{"formula": "yttrium scandium sulfide (YScS)", "sg": "P3m1", "xc": "r²SCAN", "ε_2^inter(3 eV)": 8.0, "ε_2^inter(5 eV)": 6.1}
{"formula": "Ba5Mg18Si13", "sg": "P-62m", "xc": "r²SCAN", "closest Si–Si contact distance [Å]": 2.41, "minimum magnesium–silicon bond distance d_min [Å]": 2.67, "minimum barium–silicon bond distance d_min [Å]": 3.37}